We ran rev-vdW-DF2 on Ir(CH2CCH2) adsorbed on Ir(211) (remark: this method missed its lab check) and found that its formation energy E_f with respect to solid iridium and gaseous CH4 and H2 is 2.11 eV. We ran HISS on the H interstitial at the a-SiO2/a-InGaZnO4 interface, structural model 2 (d = 0.1 Å from interface 1 into a-InGaZnO4, bonding: 1 O (q = +1), 1 In + 1 Zn (q = -1), EF = VBM of a-InGaZnO4, reference: molecular H2) (remark: one site in one model; not checked against measurements) and found that its defect formation energy in charge state +1 is -3.81 eV and its defect formation energy in charge state -1 is 3.84 eV. When the reaction Mo(CO)6 → Mo(CO)5* + CO at a full inhibitor layer of pivalic acid (bound by tBuCOOH + OH* → C5H9O2* + H2O; 3.6 per nm²), less one molecule per cell, on a-Al2O3 slab with 7.2 surface OH per nm² (A = 1.11 nm² per cell) is calculated with ωB97M-V//r2SCAN+rVV10 (remark: not checked against measurements; one patch of a glass that a learned potential made; the slab has a lower form), the saddle-point energy relative to the isolated reactants is 1.10 eV, the activation energy Ea referenced to the adsorbed state is 1.66 eV, the energy of the adsorbed products relative to the separated reactants is 1.03 eV and the reaction energy from the separated reactants to the separated products is 0.89 eV. When a C atom (bonded to 3 H and Al; 0.3 Å below the adsorbate-free surface's top heavy atom) of intact adsorbed AlMe2(OiPr) on amorphous HfO2 surface with OH at an areal density of 6.7 nm⁻² (adsorbate coverage of 0.84 per nm²) is calculated with HSE06 ΔSCF on r2SCAN+rVV10 geometries (remark: its lab check passed, but had no case like this; one small patch, and a learned potential made the glass), the carbon 1s ionisation energy referred to the adsorbate-free surface's vacuum level after calibration against a single measured line is 287.31 eV. When Si-N bond scission by aqueous H3PO4 in Si(NH2)2F-N(SiH3)2 (a model cluster for Si3N4) (3 extra explicit H2O, [etchant] = 1 M, associative pathway) is calculated with PBE0-D3(BJ)/SMD//B3LYP-D4 (remark: this method missed its lab check; the change with temperature is unreliable; probably overstates the barrier, as another protonated group would leave first; ωB97M-V's Si-N barriers are far below those from measured etch rates), the per-bond log10 TST rate (rate in s⁻¹) for 1 M etchant at T = 80 °C is 6.6 and the per-bond log10 TST rate (rate in s⁻¹) for 1 M etchant at T = 160 °C is 6.7. When chromium-doped ZrO2 in the polar Pca2_1 phase, Cr on 12.5% of cation sites with compensating V_O on 3.12% of O sites (fully relaxed, single Zr28Cr4O62 SQS) is calculated with r2SCAN+rVV10, the average effective coordination number of Cr is 5.8, the mean bond distance of Cr to its bonded neighbours is 2.011 angstrom, the average effective coordination number of Zr is 6.5, the mean bond distance of Zr to its bonded neighbours is 2.133 angstrom, the average effective coordination number of O is 3.3 and the mean bond distance of O to its bonded neighbours is 2.117 angstrom. We ran scalar-relativistic ωB97M-V on a neutral F atom interacting with a neutral Ge atom in vacuum (lowest state found, impact parameter b = 0, vs. Ecm) (remark: not checked against measurements) and found that its turning-point distance for a collision energy of 1000 eV is 0.4136 angstrom and its turning-point distance for a collision energy of 3000 eV is 0.2695 angstrom. We ran r²SCAN on an O atom (bonded to 3 In and 1 Zn; 3.96 Å from the defect) at an O vacancy holding one H (charge +1; as H on metal; the missing O was bonded to 1 In and 3 Zn; nearest metals Zn at 2.0 Å, Zn at 2.1 Å, Zn at 2.4 Å, In at 2.5 Å and In at 3.0 Å) in amorphous indium gallium zinc oxide with an atomic ratio of In:Ga:Zn = 3:1:1 (remark: not checked against measurements; a learned potential made the glass; without the cell's charged background, about 0.2 eV higher per unit of positive charge; with the core hole its sign may differ) and found that its initial-state O 1s binding energy relative to the average for oxygen in the defect-free film is 0.28 eV and its initial-state O 1s core-level shift (CLS) from the same atom's binding energy in the pristine structure is 0.07 eV. When the gas-phase unimolecular decomposition of the AlCl3(OH2) cation to AlCl2(OH2) + Cl⁺ is calculated with ωB97M-V//ωB97X-D3(BJ) (remark: not checked against measurements), the energy change on dissociation at 0 K is 7.93 eV. We ran r2SCAN ΔSCF on an O atom (neighbours Ga at 1.82 Å (which has 4 O), Ga at 1.89 Å (4 O), In at 2.18 Å (6 O); 2.99 Å from the defect) at an O vacancy holding one H (charge +1; as H on metal; the missing O was bonded to 1 Ga and 2 Zn; nearest metals Ga at 1.7 Å, Zn at 2.0 Å, Ga at 3.0 Å, Zn at 3.1 Å and Ga at 3.7 Å) in InGaZnO4 (amorphous, low density, 5.53 g/cm³) (remark: not checked against measurements; a learned potential made the glass; without the cell's charged background, about 0.2 eV higher per unit of positive charge) and found that its O 1s XPS binding energy shift vs. the mean over O atoms in the defect-free film is 0.39 eV. We ran scalar-relativistic PBE0 on a neutral Cl atom interacting with a neutral Lu atom in vacuum (zero of energy at infinitely separated atoms, lowest electronic state obtained) (remark: not checked against measurements) and found that its interaction energy at a separation of 1.3 Å is 35.18 eV, its interaction energy at a separation of 1.4 Å is 21.97 eV, its interaction energy at a separation of 1.5 Å is 12.90 eV, its interaction energy at a separation of 1.6 Å is 6.595 eV, its interaction energy at a separation of 1.8 Å is -0.815 eV and its interaction energy at a separation of 2 Å is -4.154 eV. We ran PBEsol on Mg:ZrO2 in the antipolar Pbca phase, 3.12 cation% Mg, with compensating V_O on 1.56% of O sites (+2% biaxial strain relative to the polar phase's (111) plane, lowest-energy orientation for this phase, one Zr31MgO63 SQS cell) (remark: not checked against measurements) and found that its ΔE relative to the polar Pca2_1 film is 3.6 meV per formula unit. We ran r2SCAN on HSE06 geometries on interstitial nitrogen in cubic BN (boron nitride) (F-43m, no. 216) (charge +1, spin 1, about D2d symmetry, nucleus: B with 4 N at 1.55 to 1.59 Å, 2.87 Å from the atom with the most spin, mean of 8 alike) and found that its ¹¹B quadrupolar coupling constant CQ is -0.29 MHz and its site spin magnetisation (Voronoi-cell integration) is 0.000 electrons. We ran r²SCAN on an additional F atom in a-Ta2N (in one cell, at the highest saddle of the easiest endless path, with nearby atoms Ta 2.03, Ta 2.08, Ta 2.27, N 2.31 Å away, without zero-point energy) (remark: not checked against measurements; a cell of the glass isn't fully settled; a most stable site has a host atom moved to another place, and a lower one may have been missed; for H in metallic glasses such barriers are mostly above the measured ones; a learned potential made the glass) and found that its activation barrier for diffusion is 3.21 eV. We ran rev-vdW-DF2//r2SCAN+rVV10 on the reaction O-H* + Ru(tmm)(CO)3 → O-Ru(CO)3(tmm·H)* (Ru(tmm)(CO)3 = tricarbonyl(trimethylenemethane)ruthenium) at a full inhibitor layer of (dimethylamino)trimethylsilane (bound by SiMe3(NMe2) + H* → SiC3H9* + C2H7N; 2.8 per nm²), less one molecule per cell, on OH-covered Cu2O(100) (5.6 bridging OH per nm²), a model for native Cu oxide (A = 1.43 nm² per cell) (remark: not checked against measurements) and found that its saddle-point energy relative to the isolated reactants is 0.79 eV, its activation energy Ea referenced to the adsorbed state is 1.37 eV, its transition-state energy difference between the inhibited and uninhibited surfaces (inhibited − uninhibited, each at its best site) is 0.39 eV and its energy of the adsorbed products relative to the separated reactants is 0.35 eV. When B substituting for one Si atom at a depth of 6.1 Å in Si-terminated CoSi2(111) is calculated with rev-vdW-DF2 (remark: this method missed its lab check on pure metals; the thin clean slab is slightly more stable with its upper planes slid; a whole plane shifted sideways, so it may depend on the slab's size), the substitution energy of B for Si (B referenced to gas-phase BH3 minus 3/2 H2, Si to solid Si) is 0.41 eV. When gallium at the indium position next to interstitial hydrogen in bixbyite indium sesquioxide (charge +1, C1 symmetry, local vibrational mode: the 2nd highest of 4, a bend or wag of H across its bond to O) is calculated with r²SCAN, the ω_harm is 1022 cm-1, the ω_harm (defect H → D) is 747 cm-1 and the ω_harm (¹⁶O→¹⁸O, one O at 0.98 Å from defect H) is 1020 cm-1. We ran LC-ωPBE on a C dangling bond back-bonded to three Si atoms near the interface of SiO2 on the polar (0001) and (000-1) faces of 4H-SiC (0.8 Å into the 4H-SiC from interface 2, the C face, (000-1), of 4H-SiC against SiO2, total charge 0, reaction: C• + H2 → C-H + H) (remark: one path at one site in one model; the products have a lower arrangement; the same calculation in HSE06 missed its lab check) and found that its Ea,rev is 0.34 eV and its total-energy change from initial to final state is -0.23 eV. When GeH2F⁻ formation by electron attachment to gas-phase GeH3F with loss of a neutral hydrogen atom is calculated with r2SCAN-D4//ωB97X-D3(BJ) (remark: not checked against measurements), the Eth (thermochemical, 0 K) is 1.49 eV. We ran rev-vdW-DF2//r2SCAN+rVV10 on the removal of one surface atom as GeO(g) on H-terminated Si0.5Ge0.5(100)-(2×1) (one H per dimer atom) after adsorption of 0.8 O atoms/nm² (surface area of 1.23 nm² per cell) (remark: not checked against measurements; a rebuilt layer, which a real surface needn't reach; an upper bound; one random arrangement of the alloy) and found that its removal energy at the easiest site found, with any ligands taken from the surface is 3.85 eV. When GaAs (F-43m) with Ge on 6.25% of the Ga sites (1.4×10²¹ cm⁻³) (periodic array of neutral dopants, at the undoped r2SCAN lattice, no spin-orbit coupling) is calculated with HSE06 on r2SCAN geometries (remark: not checked against measurements), the height of the Fermi level above the conduction band bottom for rigid-band doping of the pure crystal to the same free-electron density is 0.851 eV and the D(EF) for rigid bands of the pure host at matched electron density is 7.5e+21 per eV per cm³. When the band of the symmetric N-H stretch of weakly hydrogen-bonded NH2 bonded to Si (4 modes per cell) at the reacting site before the step N-MoF5* + N2H4 → N-MoF4(NHNH2)* + HF (earlier: MoF6 binds at N-H and loses F as HF; one surface proton had also moved) on β-Si3N4(0001) surface terminated with 6.0 NH2 and 6.0 NH per nm² (in-plane cell area of 1.5 nm²) is calculated with rev-vdW-DF2 (remark: such values missed their lab check in r2SCAN+rVV10), the intensity-weighted centroid of the harmonic frequencies is 3413 cm-1. When an O atom (in C7H12HfNO2; bonded to H, O and Hf; donating an H bond to O) of the adsorbed product of the step O-Hf(C5H5)(NMe2)2* + H2O2 → O-Hf(C5H5)(NMe2)(OOH)* + HNMe2 (earlier: HfCp(NMe2)3 binds at O-H and loses NMe2 as HNMe2) on α-cristobalite SiO2(101) with 4.9 single silanols per nm² (coverage 0.61 per nm²) is calculated with PBEsol ΔSCF on r2SCAN+rVV10 geometries (remark: its lab check passed, but had no case like this; the product may have lower forms; less sure, as electrons probably drifted into a level that the hole pulls down), the oxygen 1s ionisation energy referred to the adsorbate-free surface's vacuum level after calibration against a single measured line is 538.90 eV and the O 1s BE shift from the substrate signal is 0.96 eV. When the surface reaction CHCCCCH_ads → CHCCC_ads + CH_ads over Mo(110) is calculated with rev-vdW-DF2 (remark: this method missed its lab check), the forward activation barrier from the adsorbed reactant is 0.53 eV.